{"formula": "Dy2HfO5", "sg": "Cmcm", "xc": "r²SCAN", "density [g/cm³]": 7.83, "energy above competing phases [meV/atom]": 52}
{"formula": "tetragonal TlSe", "sg": "I4/mcm", "xc": "r²SCAN+rVV10", "density [g/cm³]": 8.32, "energy above competing phases [meV/atom]": -26, "cohesive energy [eV/atom]": 2.90, "experiment": "density 8.15 g/cm³ (tetragonal)"}
{"formula": "Ni2SnSe3", "sg": "P-3m1", "xc": "r²SCAN+rVV10", "density [g/cm³]": 6.93, "energy above competing phases [meV/atom]": 32, "cohesive energy [eV/atom]": 3.93, "states at Fermi level [per eV per atom]": 0.37}
{"formula": "CaGaGe", "sg": "P6_3/mmc", "xc": "r²SCAN+rVV10", "density [g/cm³]": 4.64, "energy above competing phases [meV/atom]": -26, "cohesive energy [eV/atom]": 3.73, "states at Fermi level [per eV per atom]": 0.24}
{"formula": "Tm2GeTe", "sg": "R-3m", "xc": "r²SCAN", "density [g/cm³]": 8.46, "energy above competing phases [meV/atom]": -42, "states at Fermi level [per eV per atom]": 0.10}
{"formula": "stannite Cu2HgGeTe4", "sg": "I-42m", "xc": "r²SCAN+rVV10", "density [g/cm³]": 6.71, "energy above competing phases [meV/atom]": 1, "cohesive energy [eV/atom]": 3.01, "experiment": "density 6.783 g/cm³ (stannite, 300 K, X-ray)"}
{"formula": "Zr4C3N", "sg": "R-3m", "xc": "r²SCAN", "density [g/cm³]": 6.71, "energy above competing phases [meV/atom]": 5, "states at Fermi level [per eV per atom]": 0.14}
{"formula": "LaFeAl4", "sg": "Pmma", "xc": "r²SCAN", "density [g/cm³]": 4.53, "energy above competing phases [meV/atom]": 28, "cohesive energy [eV/atom]": 4.21, "states at Fermi level [per eV per atom]": 0.36}
{"formula": "Pd4Zn3Al", "sg": "I4/mmm", "xc": "r²SCAN", "density [g/cm³]": 9.62, "energy above competing phases [meV/atom]": 12, "cohesive energy [eV/atom]": 3.71, "states at Fermi level [per eV per atom]": 0.38}
{"formula": "As3Se4", "sg": "R-3m", "xc": "r²SCAN+rVV10", "density [g/cm³]": 5.65, "cohesive energy [eV/atom]": 2.85, "states at Fermi level [per eV per atom]": 0.443}
{"formula": "ZrPtZn", "sg": "Cmcm", "xc": "r²SCAN", "density [g/cm³]": 11.20, "energy above competing phases [meV/atom]": -40, "cohesive energy [eV/atom]": 5.19, "states at Fermi level [per eV per atom]": 0.53}
{"formula": "Tl2SnSb2Te6", "sg": "P-31m", "xc": "r²SCAN+rVV10", "density [g/cm³]": 6.67, "energy above competing phases [meV/atom]": 44, "cohesive energy [eV/atom]": 2.81, "states at Fermi level [per eV per atom]": 0.34}